First-principles data

According to PBEsol on HSE06 geometries, a Sb–Si defect pair (Sb_Si–Siᵢ) in Si (charge 0, spin 1/2, about Cs symmetry, nucleus: Si with 4 Si at 2.33 to 2.36 Å, 5.25 Å from the atom with the most spin, mean of 2 alike) (remark: the isotropic part lacks core polarization) has a ²⁹Si isotropic hyperfine coupling constant of -20.8 MHz and a ²⁹Si anisotropic hyperfine parameter b (with A∥ = a + 2b) of -1.24 MHz.
At the r²SCAN on HSE06 geometries level, a F–F defect pair (Fᵢ–Fᵢ) in 4H-SiC in P6₃mc (4H polytype, charge -1, spin 1/2, about Cs symmetry, nucleus: Si with 4 C at 1.81 to 1.90 Å, 1.81 Å from the atom with the most spin, mean of 2 alike) (remark: this charge is never the stable one; the isotropic part lacks core polarization) shows a ²⁹Si isotropic hyperfine coupling constant of 25.9 MHz and a ²⁹Si anisotropic hyperfine parameter b (with A∥ = a + 2b) of 0.88 MHz.
According to DD-PBE0 on HSE06 geometries, a F–F defect pair (Fᵢ–Fᵢ) in low quartz (SiO₂) (charge -1, spin 1/2, about C1 symmetry, nucleus: Si with 4 O at 1.60 to 1.63 Å, 3.44 Å from the atom with the most spin) (remark: this charge is never the stable one; HSE06, which gave the structure, may spread the hole too far; the isotropic part lacks core polarization) has a ²⁹Si isotropic hyperfine coupling constant of 12.8 MHz and a ²⁹Si anisotropic hyperfine parameter b (with A∥ = a + 2b) of -0.88 MHz.
According to r²SCAN on HSE06 geometries, a Ge–vacancy defect pair (Ge_Si–V_Si) in β-Si₃N₄ (charge -1, spin 1/2, about C1 symmetry, nucleus: Si with 4 N at 1.69 to 1.75 Å, 1.69 Å from the atom with the most spin) (remark: the isotropic part lacks core polarization) has a ²⁹Si isotropic hyperfine coupling constant of 27.9 MHz and a ²⁹Si anisotropic hyperfine parameter b (with A∥ = a + 2b) of -1.19 MHz.